With transition-state theory on r2SCAN+rVV10, we obtain for the reaction HfCp(NMe2)3 → C11H22HfN3* + H* (by C-H scission, on the surface's metal atoms; HfCp(NMe2)3 = (cyclopentadienyl)tris(dimethylamido)hafnium) on bare cubic TaN(100), distorted (1.54 nm² cell, gas at 10 Pa) (remark: this method missed its lab check on sticking probabilities; a structure isn't fully relaxed; the ideal slab's distortion is peculiar to this cell; with estimated vibrations) a log10 of the reverse rate constant in s⁻¹ (250 °C) of -3.8 and a log10 of the reaction probability per collision (250 °C) of 0.0.
Calculations on the reaction C5H14NSi* → CH2* + C4H12NSi* at a full inhibitor layer of (dimethylamino)trimethylsilane (bound by SiMe3(NMe2) → SiC5H14N* + ½ H2; 2.0 per nm²) on clean W(110) surface (1.48 nm² cell) with transition-state theory on rev-vdW-DF2//r2SCAN+rVV10 (remark: r2SCAN+rVV10 missed its lab check on layers' densities and losses; the products may lie far above their lowest places; with estimated vibrations) yield a log10 of the reverse rate constant in s⁻¹ (250 °C) of 9.2.
Calculations on the reaction C8H17S* + H2 → OctSH + H* at a full inhibitor layer of 1-octanethiol (bound by OctSH → C8H17S* + ½ H2; 6.1 per nm²) on clean Cu(111) surface (1.48 nm² cell, gas at 10 Pa) with transition-state theory on r2SCAN+rVV10 (remark: this method missed its lab check on layers' densities and losses; a higher saddle may lie on the way) yield a log10 of the reverse rate constant in s⁻¹ (250 °C) of 10.2 and a log10 of the reaction probability per collision (250 °C) of -18.1.
Calculations on the reaction Mo(cht)(CO)2* + H2 → MoH(CO)2(cht·H)* (and then MoC9H10O2 leaves to the gas) on Si(100)-(2×1), with one H on each dimer atom, carrying the product of Mo(cht)(CO)3 → Mo(cht)(CO)2* + CO (1.18 nm² cell, gas at 10 Pa) with transition-state theory on ωB97M-V//r2SCAN+rVV10 (remark: not checked against measurements; with estimated vibrations) yield a log10 of the reverse rate constant in s⁻¹ (250 °C) of 5.8.